crystal	method	W-N distance to the leaving ligand in the reactant [Å]	total Wiberg-Mayer bond order to the leaving ligand	relaxed force constant of the bond that breaks [N/m]	Bader charge on the leaving ligand in the reactant [e]	electronic dissociation energy to unrelaxed fragments [kJ/mol]
gas-phase reaction W(NEt2)5 → W(NEt2)4 + NEt2	PBE0-D3(BJ)	2.035	0.87	265	-0.51	370